| Formula | Space group | System | Functional | Remark | Result |
|---|---|---|---|---|---|
| Sc$_{2}$TiVO$_{6}$ (scandium titanium vanadium oxide) | R3 | Hf incorporated on the Sc sublattice (site 2 of 2), doped with 25% hafnium | PBEsol | not the ground state | net spin moment of the cell 5 μB; largest spin moment on one atom 1.863 μB |
| zinc-blende SiGe | F-43m | Re substituting for Si, 1 in 27 | CAM-B3LYP | - | net spin moment of the cell 1 μB; largest spin moment on one atom 0.931 μB |
| Sr$_{2}$ZnAsBi | P2$_{1}$/m | neutral Zn antisite on the Bi site, cell size N$_{atoms}$ = 30 | HSE06 | doubtful: a hybrid seldom loses a moment, so this one has probably kept a false state from its start | net spin moment of the cell 0.000 μB; largest spin moment on one atom 0.000 μB |
| indium orthovanadate-V | - | W incorporated on the vanadium sublattice, 1-in-4 replacement | LAK | - | net spin moment of the cell 1 μB; largest spin moment on one atom 0.494 μB |
| ordered In$_{0.8}$Ga$_{0.2}$N | R3m | neutral F in an interstitial position, cell size N$_{atoms}$ = 30 | TASK | - | net spin moment of the cell 1 μB; largest spin moment on one atom 0.659 μB |
| NaLa2FeO6 | R-3 | neutral H interstitial, 30-atom cell | PBEsol | - | net spin moment of the cell 8 μB; largest spin moment on one atom 2.087 μB |
| NpSi3 | P4/mmm | Sr substituting for Np, 1 in 8 | PBEsol | doubtful | net spin moment of the cell 2.484 μB |
| intermetallic CoPt$_{7}$ | Fm$\bar{3}$m | Cu incorporated on the Co sublattice, 1-in-4 replacement | PBEsol | doubtful | net spin moment of the cell 11.69 μB |
| intermetallic Ti$_{3}$In | Fm$\bar{3}$m | neutral In antisite on the Ti site (next to 4 In and 4 Ti), cell size N$_{atoms}$ = 32 | PBEsol | doubtful | net spin moment of the cell 13.7 μB |
| TlInBr$_{3}$ (thallium indium bromide) | R3 | Hg incorporated on the In sublattice (site 2 of 2), 1-in-6 replacement | HSE06 | doubtful | net spin moment of the cell 0.500 μB; largest spin moment on one atom 0.164 μB |
| barium metatitanate | C222$_{1}$ | Cs incorporated on the Ba sublattice (site 1 of 2), 1-in-6 replacement | r2SCAN+rVV10 | - | net spin moment of the cell 1 μB; largest spin moment on one atom 0.690 μB |
| Sr$_{3}$AlO$_{4}$H | I4/mcm | neutral Sr monovacancy (10-fold site), cell size N$_{atoms}$ = 36 | r2SCAN+D4 | doubtful: the moment doesn't fit the electron count, so bands are partly filled on this k-mesh | net spin moment of the cell 1.803 μB; largest spin moment on one atom 0.171 μB |
| Na2MgZrSe4 | P2/m | neutral Zr vacancy, 32-atom cell | PBEsol | doubtful: the moment doesn't fit the electron count, so bands are partly filled on this k-mesh | net spin moment of the cell 1.445 μB; largest spin moment on one atom 0.172 μB |
| zinc-blende InP | F-43m | Hf substituting for In, 1 in 16 | LDA | doubtful: the moment doesn't fit the electron count, so bands are partly filled on this k-mesh | net spin moment of the cell 0.819 μB; largest spin moment on one atom 0.265 μB |
| scheelite hafnium germanate | - | W incorporated on the Ge sublattice, 1-in-4 replacement | r²SCAN | - | net spin moment of the cell 2 μB; largest spin moment on one atom 0.977 μB |
| rock-salt YN | Fm-3m | Pd substituting for Y, 1 in 16 | r²SCAN | doubtful | net spin moment of the cell 1 μB; largest spin moment on one atom 0.568 μB |